Calculated properties

formula  case  functional  remark  relaxation energy (electron capture at charge 0) [eV]
Ge  substitutional cobalt (CoGe)  r²SCAN with HSE06 band edges  an unsure finite-size correction; unreliable, as a larger cell changes the relaxation energy greatly; this method missed its lab check on levels  0.15